{"formula": "H_i point defect near the interface of a-Al2O3 on a-InGa3Zn2O8", "case": "site in a-Al2O3 at 2.6 Å from interface no. 1, bound to 1 O in the +1 state and to 1 Al in the -1 state", "xc": "hybrid DFT (HSE06)", "remark": "one site in one model; one charge is only metastable; this method missed its lab check; includes rebonding", "vertical level above valence band of amorphous InGa3Zn2O8 (charge 0 to +1) [eV]": 0.45, "relaxation energy after the vertical transition (charge 0 to +1) [eV]": 5.38, "mass-weighted displacement ΔQ between the charge states (+1/0) [amu^½ Å]": 11.2}